crystal	space group	method	crystallographic density D_x [g/cc]	energy relative to competing phases [meV per atom]	atomisation energy per atom [eV atom⁻¹]	observed
MgSe (magnesium selenide)	P63/mmc, No. 194	r²SCAN	3.49	48	3.54	MgSe (phase not stated): cohesive energy = 662 kJ/mol (heats of formation); MgSe (rock salt, Fm-3m): density = 4.21 g/cm³